Simulation summary

Mo₂TaGaTe₃ [P2₁/m] was studied in r2SCAN+rVV10, where its incompressibility equals 35 GPa.
La₄TlKO₄Te₃ [Cmmm] was studied in PBEsol, where its incompressibility equals 43 GPa.
IrSiTe [P2₁/c] was studied in r2SCAN+rVV10, where its incompressibility equals 149 GPa.
Al₃Nb₂MgSc [P-6m2] was studied in r2SCAN, where its incompressibility equals 111 GPa.
Within r2SCAN, TiBe₂O₄ [R-3] is found to have an incompressibility of 156 GPa.
Within r2SCAN, AgPO₃ [P2₁/c] is found to have an incompressibility of 39 GPa.
Within r2SCAN+rVV10, SrMgSbCl [P4/nmm] is found to have an incompressibility of 37 GPa.
CuBaSi [P6₃/mmc] was studied in r2SCAN, where its incompressibility equals 54 GPa.
V₃Sc₂C₄ [I4/m] was studied in r2SCAN, where its incompressibility equals 194 GPa.
Within r2SCAN+rVV10, Sc₁₄Cs₄S₂₁ [C2/m] is found to have an incompressibility of 48 GPa.
Within r2SCAN, In3GeO6 [Cmc21] is found to have an incompressibility of 143 GPa.
Within r2SCAN, BeCu₇Sc₄ [P-3m1] is found to have an incompressibility of 114 GPa.
Within LDA, BiPbPd₅ [Cm] is found to have an incompressibility of 159 GPa.
Within r2SCAN, HfScN₂ [R-3m] is found to have an incompressibility of 244 GPa.
Within r2SCAN, ScPtGe [Pnma] is found to have an incompressibility of 148 GPa.
Within r2SCAN+rVV10, GaGe₃ [I-42d] is found to have an incompressibility of 67 GPa.